Relaxed structures from a DFT study of Cd on Al's site at the threading edge (a-type) dislocation in AlN (P63mc)

They can include metastable forms and reference structures, such as a clean host or a free molecule. Learned potentials proposed many of the starting structures, and made any amorphous part.

The defect in the perfect supercell (Al335CdN336, net moment 1 μB), relaxed in r2SCAN:
672
Lattice="17.088 -18.8346 0 20.1949 18.8346 0 0 0 9.9566" pbc="T T T"
N 15.528 -14.337 1.888
N 18.647 -14.337 1.888
N 21.755 -14.346 1.881
N 10.868 -11.656 1.883
N 17.088 -11.652 1.881
N 23.308 -11.656 1.883
N 13.971 -11.649 1.885
N 20.205 -11.648 1.885
N 9.318 -8.968 1.883
N 12.423 -8.963 1.884
N 15.533 -8.964 1.883
N 18.643 -8.964 1.883
N 21.754 -8.962 1.884
N 24.858 -8.966 1.883
N 7.767 -6.279 1.883
N 10.872 -6.276 1.883
N 13.98 -6.275 1.883
N 17.088 -6.275 1.883
N 20.196 -6.275 1.883
N 23.304 -6.275 1.883
N 26.409 -6.278 1.883
N 29.515 -6.281 1.883
N 6.215 -3.591 1.883
N 9.322 -3.587 1.883
N 12.428 -3.586 1.883
N 15.535 -3.586 1.883
N 18.642 -3.586 1.883
N 21.748 -3.586 1.883
N 24.855 -3.586 1.883
N 27.96 -3.588 1.883
N 31.066 -3.592 1.883
N 1.561 -0.908 1.889
N 4.666 -0.9 1.881
N 7.771 -0.897 1.883
N 10.877 -0.896 1.883
N 13.983 -0.896 1.883
N 17.088 -0.896 1.883
N 20.194 -0.896 1.883
N 23.3 -0.896 1.883
N 26.406 -0.897 1.883
N 29.511 -0.898 1.883
N 32.616 -0.901 1.881
N 35.721 -0.909 1.888
N 3.121 1.793 1.888
N 6.228 1.797 1.885
N 9.329 1.795 1.884
N 12.432 1.794 1.884
N 15.536 1.794 1.884
N 18.641 1.793 1.884
N 21.746 1.793 1.884
N 24.851 1.794 1.884
N 27.954 1.795 1.884
N 31.055 1.797 1.885
N 34.162 1.793 1.889
N 7.773 4.487 1.883
N 10.878 4.485 1.883
N 13.983 4.484 1.884
N 17.088 4.483 1.884
N 20.194 4.483 1.884
N 23.299 4.483 1.883
N 26.404 4.484 1.883
N 29.509 4.486 1.883
N 32.616 4.488 1.881
N 9.325 7.177 1.883
N 12.429 7.174 1.884
N 15.535 7.173 1.884
N 18.641 7.172 1.884
N 21.747 7.172 1.883
N 24.853 7.173 1.883
N 27.958 7.175 1.883
N 10.875 9.865 1.883
N 13.981 9.862 1.884
N 17.087 9.861 1.884
N 20.194 9.861 1.883
N 23.301 9.861 1.883
N 26.408 9.863 1.883
N 15.532 12.548 1.884
N 18.641 12.549 1.883
N 21.748 12.549 1.883
N 24.856 12.549 1.884
N 17.084 15.232 1.885
N 20.194 15.239 1.881
N 23.305 15.233 1.885
N 17.088 -17.041 2.153
Al 13.974 -15.243 2.469
Al 17.088 -15.184 2.506
Al 20.202 -15.242 2.469
Al 12.421 -12.552 2.472
Al 21.755 -12.552 2.473
Al 15.528 -12.537 2.471
Al 18.648 -12.537 2.471
Al 10.871 -9.863 2.473
Al 13.977 -9.856 2.474
Al 17.088 -9.858 2.471
Al 20.199 -9.856 2.474
Al 23.305 -9.862 2.473
Al 26.41 -9.865 2.473
Al 9.32 -7.174 2.473
Al 12.426 -7.17 2.473
Al 15.534 -7.171 2.473
Al 18.642 -7.17 2.473
Al 21.75 -7.17 2.473
Al 24.856 -7.173 2.473
Al 27.961 -7.176 2.473
Al 4.665 -4.493 2.474
Al 7.769 -4.486 2.473
Al 10.875 -4.483 2.473
Al 13.981 -4.482 2.473
Al 17.088 -4.482 2.473
Al 20.195 -4.482 2.473
Al 23.302 -4.482 2.473
Al 26.407 -4.484 2.473
Al 29.513 -4.487 2.473
Al 3.119 -1.809 2.471
Al 6.219 -1.797 2.472
Al 9.324 -1.794 2.473
Al 12.43 -1.793 2.473
Al 15.535 -1.793 2.473
Al 18.641 -1.793 2.473
Al 21.747 -1.793 2.473
Al 24.853 -1.793 2.473
Al 27.958 -1.795 2.473
Al 31.063 -1.798 2.472
Al 34.163 -1.81 2.471
Al 1.608 0.865 2.506
Al 4.68 0.894 2.471
Al 7.778 0.897 2.474
Al 10.88 0.897 2.473
Al 13.984 0.897 2.473
Al 17.089 0.897 2.473
Al 20.194 0.897 2.473
Al 23.299 0.897 2.473
Al 26.403 0.896 2.473
Al 29.505 0.896 2.474
Al 32.603 0.893 2.471
Al 35.675 0.865 2.506
Al 6.221 3.591 2.473
Al 9.326 3.589 2.473
Al 12.43 3.587 2.473
Al 15.536 3.587 2.473
Al 18.641 3.586 2.473
Al 21.747 3.587 2.473
Al 24.852 3.587 2.473
Al 27.957 3.588 2.473
Al 31.062 3.59 2.473
Al 7.772 6.281 2.473
Al 10.876 6.278 2.473
Al 13.982 6.277 2.473
Al 17.088 6.276 2.473
Al 20.194 6.276 2.473
Al 23.3 6.276 2.473
Al 26.406 6.278 2.473
Al 29.511 6.28 2.473
Al 12.427 8.967 2.473
Al 15.534 8.966 2.473
Al 18.641 8.965 2.473
Al 21.748 8.965 2.473
Al 24.854 8.966 2.473
Al 27.961 8.968 2.473
Al 13.978 11.654 2.473
Al 17.086 11.654 2.473
Al 20.194 11.653 2.473
Al 23.302 11.654 2.473
Al 26.41 11.655 2.473
Al 15.528 14.341 2.474
Al 18.64 14.342 2.473
Al 21.749 14.342 2.473
Al 20.194 17.032 2.469
N 13.974 -15.243 4.367
N 17.088 -15.233 4.404
N 20.202 -15.243 4.366
N 12.424 -12.553 4.372
N 21.752 -12.553 4.372
N 15.532 -12.545 4.369
N 18.644 -12.545 4.369
N 10.872 -9.864 4.372
N 13.979 -9.858 4.372
N 17.088 -9.86 4.372
N 20.197 -9.858 4.372
N 23.304 -9.863 4.372
N 26.41 -9.865 4.373
N 9.321 -7.175 4.372
N 12.427 -7.171 4.372
N 15.534 -7.171 4.372
N 18.642 -7.171 4.372
N 21.75 -7.171 4.372
N 24.855 -7.174 4.373
N 27.961 -7.176 4.373
N 4.665 -4.49 4.372
N 7.77 -4.486 4.372
N 10.875 -4.483 4.372
N 13.982 -4.482 4.372
N 17.088 -4.482 4.372
N 20.195 -4.482 4.372
N 23.301 -4.482 4.373
N 26.407 -4.485 4.372
N 29.512 -4.487 4.372
N 3.115 -1.802 4.369
N 6.218 -1.796 4.372
N 9.324 -1.794 4.372
N 12.43 -1.793 4.372
N 15.535 -1.793 4.373
N 18.641 -1.793 4.373
N 21.747 -1.793 4.373
N 24.853 -1.794 4.373
N 27.958 -1.795 4.372
N 31.064 -1.797 4.372
N 34.167 -1.802 4.369
N 1.565 0.89 4.404
N 4.671 0.894 4.369
N 7.775 0.896 4.372
N 10.879 0.897 4.373
N 13.983 0.897 4.373
N 17.089 0.897 4.373
N 20.194 0.897 4.373
N 23.299 0.897 4.373
N 26.404 0.896 4.373
N 29.508 0.895 4.372
N 32.611 0.893 4.369
N 35.718 0.89 4.404
N 6.219 3.589 4.372
N 9.324 3.588 4.372
N 12.43 3.587 4.373
N 15.535 3.587 4.373
N 18.641 3.587 4.373
N 21.747 3.587 4.373
N 24.853 3.587 4.373
N 27.958 3.588 4.372
N 31.064 3.589 4.372
N 7.77 6.28 4.373
N 10.876 6.278 4.373
N 13.982 6.277 4.373
N 17.088 6.276 4.373
N 20.194 6.276 4.373
N 23.3 6.277 4.373
N 26.407 6.278 4.373
N 29.513 6.279 4.372
N 12.427 8.967 4.373
N 15.534 8.966 4.373
N 18.641 8.966 4.373
N 21.748 8.966 4.373
N 24.855 8.967 4.373
N 27.962 8.968 4.372
N 13.978 11.655 4.373
N 17.086 11.655 4.372
N 20.194 11.655 4.373
N 23.302 11.656 4.372
N 26.41 11.656 4.372
N 15.529 14.344 4.372
N 18.64 14.344 4.372
N 21.749 14.345 4.372
N 20.195 17.032 4.367
Al 17.088 -17.041 4.978
Al 15.517 -14.335 4.962
Al 18.659 -14.335 4.962
Al 21.756 -14.346 4.962
Al 10.87 -11.657 4.962
Al 13.976 -11.651 4.961
Al 17.088 -11.653 4.963
Al 20.2 -11.651 4.961
Al 23.306 -11.656 4.962
Al 9.319 -8.968 4.962
Al 12.424 -8.964 4.962
Al 15.534 -8.964 4.962
Al 18.642 -8.964 4.962
Al 21.752 -8.963 4.962
Al 24.857 -8.967 4.962
Al 7.767 -6.279 4.962
Al 10.873 -6.276 4.962
Al 13.981 -6.275 4.962
Al 17.088 -6.275 4.962
Al 20.196 -6.275 4.962
Al 23.303 -6.275 4.962
Al 26.409 -6.278 4.962
Al 29.514 -6.28 4.962
Al 6.216 -3.59 4.962
Al 9.322 -3.587 4.962
Al 12.428 -3.586 4.962
Al 15.535 -3.586 4.962
Al 18.642 -3.586 4.962
Al 21.748 -3.586 4.962
Al 24.855 -3.587 4.962
Al 27.96 -3.589 4.962
Al 31.066 -3.591 4.962
Al 1.557 -0.92 4.963
Al 4.665 -0.9 4.963
Al 7.771 -0.898 4.962
Al 10.877 -0.897 4.962
Al 13.982 -0.896 4.962
Al 17.088 -0.896 4.962
Al 20.194 -0.896 4.962
Al 23.3 -0.897 4.962
Al 26.406 -0.897 4.962
Al 29.511 -0.898 4.962
Al 32.617 -0.9 4.963
Al 35.725 -0.92 4.962
Al 3.128 1.802 4.962
Al 6.224 1.795 4.961
Al 9.327 1.794 4.962
Al 12.431 1.794 4.962
Al 15.536 1.794 4.962
Al 18.641 1.793 4.962
Al 21.747 1.793 4.962
Al 24.852 1.794 4.962
Al 27.956 1.794 4.962
Al 31.059 1.794 4.961
Al 34.154 1.801 4.962
Al 7.772 4.486 4.962
Al 10.877 4.485 4.962
Al 13.983 4.484 4.962
Al 17.088 4.483 4.962
Al 20.194 4.483 4.962
Al 23.3 4.483 4.962
Al 26.405 4.484 4.962
Al 29.51 4.485 4.962
Al 32.615 4.488 4.962
Al 9.323 7.176 4.962
Al 12.429 7.174 4.962
Al 15.535 7.173 4.962
Al 18.641 7.173 4.962
Al 21.747 7.173 4.962
Al 24.853 7.173 4.962
Al 27.959 7.175 4.962
Al 10.875 9.865 4.962
Al 13.98 9.863 4.962
Al 17.087 9.862 4.962
Al 20.194 9.862 4.962
Al 23.301 9.862 4.962
Al 26.408 9.863 4.962
Al 15.532 12.55 4.962
Al 18.64 12.55 4.962
Al 21.748 12.551 4.962
Al 24.857 12.551 4.962
Al 17.083 15.238 4.961
Al 20.194 15.238 4.962
Al 23.306 15.238 4.961
N 15.515 -14.335 6.85
N 18.66 -14.334 6.85
N 1.557 -0.921 6.85
N 35.725 -0.922 6.85
N 3.129 1.803 6.85
N 34.153 1.802 6.85
N 17.088 -17.041 6.901
N 21.756 -14.345 6.862
N 10.869 -11.656 6.861
N 17.088 -11.655 6.864
N 23.307 -11.655 6.861
N 13.973 -11.65 6.858
N 20.203 -11.649 6.859
N 9.318 -8.968 6.861
N 12.423 -8.963 6.861
N 15.533 -8.964 6.861
N 18.643 -8.964 6.861
N 21.753 -8.963 6.861
N 24.858 -8.966 6.861
N 7.767 -6.279 6.861
N 10.872 -6.276 6.861
N 13.98 -6.275 6.861
N 17.088 -6.275 6.861
N 20.196 -6.275 6.861
N 23.304 -6.275 6.861
N 26.409 -6.278 6.862
N 29.515 -6.28 6.862
N 6.216 -3.59 6.861
N 9.322 -3.587 6.861
N 12.428 -3.586 6.861
N 15.535 -3.586 6.862
N 18.642 -3.586 6.862
N 21.748 -3.586 6.862
N 24.855 -3.586 6.862
N 27.96 -3.588 6.861
N 31.066 -3.591 6.861
N 4.663 -0.899 6.864
N 7.771 -0.897 6.861
N 10.877 -0.896 6.862
N 13.983 -0.896 6.862
N 17.088 -0.896 6.862
N 20.194 -0.896 6.862
N 23.3 -0.896 6.862
N 26.406 -0.897 6.862
N 29.511 -0.898 6.861
N 32.619 -0.899 6.864
N 6.226 1.796 6.859
N 9.328 1.795 6.861
N 12.432 1.794 6.861
N 15.536 1.794 6.862
N 18.641 1.793 6.862
N 21.746 1.793 6.862
N 24.851 1.794 6.861
N 27.954 1.795 6.861
N 31.056 1.795 6.859
N 7.773 4.487 6.861
N 10.878 4.485 6.862
N 13.983 4.484 6.862
N 17.088 4.483 6.862
N 20.194 4.483 6.862
N 23.299 4.483 6.862
N 26.404 4.484 6.861
N 29.509 4.486 6.861
N 32.614 4.489 6.862
N 9.324 7.176 6.861
N 12.429 7.174 6.862
N 15.535 7.173 6.862
N 18.641 7.172 6.862
N 21.747 7.172 6.862
N 24.853 7.173 6.862
N 27.959 7.175 6.861
N 10.875 9.865 6.862
N 13.981 9.862 6.861
N 17.087 9.861 6.862
N 20.194 9.861 6.861
N 23.301 9.861 6.861
N 26.408 9.863 6.861
N 15.532 12.549 6.861
N 18.64 12.549 6.861
N 21.748 12.549 6.861
N 24.856 12.549 6.861
N 17.083 15.235 6.859
N 20.194 15.237 6.862
N 23.306 15.235 6.859
Al 17.088 -15.203 7.434
Al 12.423 -12.551 7.45
Al 1.591 0.875 7.434
Al 35.691 0.875 7.434
Al 13.974 -15.243 7.452
Al 20.202 -15.243 7.452
Al 21.753 -12.55 7.45
Al 15.527 -12.542 7.455
Al 18.649 -12.542 7.455
Al 10.871 -9.863 7.451
Al 13.977 -9.857 7.45
Al 17.088 -9.859 7.452
Al 20.199 -9.857 7.45
Al 23.305 -9.862 7.451
Al 26.41 -9.865 7.451
Al 9.32 -7.174 7.451
Al 12.426 -7.17 7.451
Al 15.534 -7.171 7.451
Al 18.642 -7.17 7.451
Al 21.75 -7.17 7.451
Al 24.856 -7.173 7.451
Al 27.961 -7.176 7.451
Al 4.665 -4.493 7.45
Al 7.769 -4.486 7.451
Al 10.875 -4.483 7.451
Al 13.981 -4.482 7.451
Al 17.088 -4.482 7.451
Al 20.195 -4.482 7.451
Al 23.302 -4.482 7.451
Al 26.407 -4.484 7.451
Al 29.513 -4.487 7.451
Al 3.115 -1.808 7.455
Al 6.219 -1.797 7.452
Al 9.324 -1.794 7.451
Al 12.43 -1.793 7.451
Al 15.535 -1.793 7.451
Al 18.641 -1.793 7.451
Al 21.747 -1.793 7.451
Al 24.853 -1.793 7.451
Al 27.958 -1.795 7.451
Al 31.063 -1.798 7.452
Al 34.167 -1.808 7.455
Al 4.676 0.897 7.455
Al 7.777 0.897 7.451
Al 10.879 0.897 7.451
Al 13.984 0.897 7.451
Al 17.089 0.897 7.451
Al 20.194 0.897 7.451
Al 23.299 0.897 7.451
Al 26.403 0.896 7.451
Al 29.506 0.896 7.45
Al 32.606 0.896 7.455
Al 6.221 3.589 7.45
Al 9.326 3.588 7.451
Al 12.43 3.587 7.451
Al 15.536 3.587 7.451
Al 18.641 3.586 7.451
Al 21.747 3.587 7.451
Al 24.852 3.587 7.451
Al 27.957 3.588 7.451
Al 31.061 3.588 7.45
Al 7.771 6.28 7.451
Al 10.876 6.278 7.451
Al 13.982 6.277 7.451
Al 17.088 6.276 7.451
Al 20.194 6.276 7.451
Al 23.3 6.277 7.451
Al 26.406 6.278 7.451
Al 29.512 6.279 7.45
Al 12.427 8.967 7.451
Al 15.534 8.966 7.451
Al 18.641 8.965 7.451
Al 21.748 8.965 7.451
Al 24.854 8.966 7.451
Al 27.961 8.968 7.451
Al 13.978 11.655 7.451
Al 17.086 11.654 7.451
Al 20.194 11.654 7.451
Al 23.302 11.654 7.451
Al 26.41 11.656 7.451
Al 15.529 14.341 7.451
Al 18.639 14.342 7.45
Al 21.75 14.342 7.45
Al 20.194 17.032 7.452
N 17.088 -14.985 9.29
N 13.972 -9.846 9.35
N 20.204 -9.845 9.35
N 4.672 -4.503 9.35
N 1.78 0.766 9.29
N 35.502 0.765 9.29
N 7.789 0.896 9.35
N 29.493 0.895 9.35
N 15.522 14.331 9.35
N 13.974 -15.243 9.356
N 20.202 -15.243 9.355
N 12.419 -12.549 9.351
N 15.509 -12.505 9.352
N 18.667 -12.505 9.352
N 21.757 -12.549 9.351
N 10.871 -9.862 9.351
N 17.088 -9.85 9.35
N 23.306 -9.861 9.351
N 26.41 -9.865 9.351
N 9.321 -7.175 9.351
N 12.425 -7.167 9.35
N 15.534 -7.168 9.35
N 18.643 -7.167 9.351
N 21.752 -7.166 9.35
N 24.856 -7.173 9.351
N 27.96 -7.177 9.351
N 7.772 -4.488 9.351
N 10.875 -4.482 9.35
N 13.982 -4.481 9.351
N 17.088 -4.481 9.351
N 20.195 -4.481 9.351
N 23.302 -4.481 9.351
N 26.406 -4.485 9.351
N 29.51 -4.489 9.351
N 3.138 -1.842 9.352
N 6.226 -1.801 9.35
N 9.327 -1.795 9.351
N 12.431 -1.793 9.351
N 15.536 -1.793 9.351
N 18.641 -1.792 9.351
N 21.747 -1.793 9.351
N 24.852 -1.793 9.351
N 27.955 -1.796 9.351
N 31.056 -1.802 9.35
N 34.144 -1.842 9.352
N 4.717 0.894 9.352
N 10.883 0.897 9.35
N 13.985 0.897 9.351
N 17.089 0.897 9.351
N 20.194 0.897 9.351
N 23.298 0.897 9.351
N 26.399 0.896 9.35
N 32.565 0.893 9.352
N 6.225 3.591 9.351
N 9.327 3.589 9.351
N 12.431 3.587 9.351
N 15.536 3.587 9.351
N 18.641 3.586 9.351
N 21.747 3.587 9.351
N 24.852 3.587 9.351
N 27.956 3.588 9.351
N 31.058 3.591 9.351
N 7.773 6.281 9.35
N 10.877 6.278 9.351
N 13.982 6.277 9.351
N 17.088 6.276 9.351
N 20.194 6.276 9.351
N 23.3 6.276 9.351
N 26.406 6.278 9.351
N 29.51 6.28 9.35
N 12.427 8.966 9.351
N 15.533 8.965 9.351
N 18.641 8.964 9.351
N 21.748 8.965 9.351
N 24.855 8.966 9.351
N 27.961 8.967 9.35
N 13.976 11.652 9.35
N 17.086 11.652 9.351
N 20.194 11.652 9.35
N 23.303 11.653 9.351
N 26.413 11.653 9.35
N 18.639 14.338 9.351
N 21.75 14.338 9.351
N 20.194 17.033 9.356
Cd 17.087 -17.041 9.879
Al 15.512 -14.296 9.938
Al 18.664 -14.296 9.938
Al 21.759 -14.344 9.937
Al 10.866 -11.655 9.94
Al 23.31 -11.654 9.94
Al 13.963 -11.633 9.941
Al 17.088 -11.645 9.934
Al 20.213 -11.633 9.941
Al 9.318 -8.968 9.94
Al 12.42 -8.958 9.94
Al 15.532 -8.96 9.939
Al 18.644 -8.96 9.939
Al 21.756 -8.957 9.94
Al 24.859 -8.966 9.94
Al 7.768 -6.28 9.94
Al 10.872 -6.274 9.94
Al 13.98 -6.274 9.94
Al 17.088 -6.274 9.94
Al 20.196 -6.273 9.94
Al 23.304 -6.273 9.94
Al 26.409 -6.278 9.94
Al 29.514 -6.282 9.94
Al 6.218 -3.593 9.939
Al 9.323 -3.587 9.94
Al 12.429 -3.586 9.94
Al 15.535 -3.585 9.94
Al 18.642 -3.585 9.94
Al 21.748 -3.585 9.94
Al 24.854 -3.586 9.94
Al 27.959 -3.589 9.94
Al 31.063 -3.594 9.939
Al 1.589 -0.943 9.938
Al 4.672 -0.904 9.934
Al 7.775 -0.898 9.939
Al 10.878 -0.897 9.94
Al 13.983 -0.896 9.94
Al 17.089 -0.896 9.94
Al 20.194 -0.896 9.94
Al 23.3 -0.896 9.94
Al 26.404 -0.897 9.94
Al 29.507 -0.899 9.939
Al 32.61 -0.904 9.934
Al 35.693 -0.944 9.938
Al 3.164 1.786 9.938
Al 6.245 1.797 9.941
Al 9.334 1.795 9.94
Al 12.433 1.794 9.94
Al 15.537 1.794 9.94
Al 18.641 1.793 9.94
Al 21.746 1.793 9.94
Al 24.849 1.794 9.94
Al 27.948 1.794 9.94
Al 31.037 1.796 9.941
Al 34.118 1.786 9.938
Al 7.776 4.489 9.94
Al 10.879 4.485 9.94
Al 13.983 4.484 9.94
Al 17.088 4.483 9.94
Al 20.194 4.483 9.94
Al 23.299 4.483 9.94
Al 26.404 4.485 9.94
Al 29.507 4.488 9.94
Al 32.612 4.49 9.937
Al 9.325 7.177 9.94
Al 12.429 7.174 9.94
Al 15.535 7.172 9.94
Al 18.641 7.172 9.94
Al 21.747 7.172 9.94
Al 24.853 7.173 9.94
Al 27.958 7.175 9.94
Al 10.875 9.865 9.94
Al 13.98 9.86 9.94
Al 17.087 9.86 9.94
Al 20.194 9.86 9.94
Al 23.301 9.86 9.94
Al 26.408 9.861 9.94
Al 15.529 12.543 9.941
Al 18.641 12.546 9.94
Al 21.748 12.546 9.94
Al 24.86 12.544 9.94
Al 17.075 15.217 9.941
Al 20.194 15.234 9.938
Al 23.314 15.218 9.941
